DFT results

When bis(acetylacetonato)dioxomolybdenum adsorbed on a full inhibitor layer of (dimethylamino)trimethylsilane (bound by SiMe3(NMe2) → SiC5H14N* + ½ H2; 2.0 per nm²) on clean W(110) (cell footprint 1.48 nm²) is calculated with r2SCAN+rVV10 (remark: the inhibitors move aside, over an unknown barrier), the shortest O–W distance between the molecule and the surface (O in the molecule, W in the surface) is 1.85 Å, the height of the precursor's Mo relative to the undisturbed layer's topmost non-H atom is -1.4 Å and the net Bader charge of the adsorbed molecule is -1.99 e.

We ran r2SCAN+rVV10 on RuO4 adsorbed on clean tungsten-terminated WC(0001) (cell footprint 0.88 nm²) (remark: a bond of the adsorbed molecule is much longer than in the gas; a lower, reacted state exists) and found that its shortest O–W distance between the molecule and the surface (O in the molecule, W in the surface) is 2.14 Å, its largest Ru-O bond stretch on adsorption is 23 % and its net Bader charge of the adsorbed molecule is -2.69 e.

We ran r2SCAN+rVV10 on MoO2Cl2 adsorbed on a full inhibitor layer of trimethoxy(propyl)silane (bound by Si(nPr)(OMe)3 + H* → SiC5H13O2* + CH4O; 2.0 per nm²), less one molecule per cell, on amorphous WO3 with 4.1 OH per nm² (a model of tungsten's native oxide) (1.46 nm² cell) (remark: one patch of a glass that a learned potential made) and found that its shortest O–W distance between the molecule and the surface (O in the molecule, W in the surface) is 2.22 Å, its shortest Mo–O distance between the molecule and the surface (Mo in the molecule, O in the surface) is 2.13 Å, its height of the precursor's Mo relative to the undisturbed layer's topmost non-H atom is -2.4 Å and its net Bader charge of the adsorbed molecule is -0.07 e.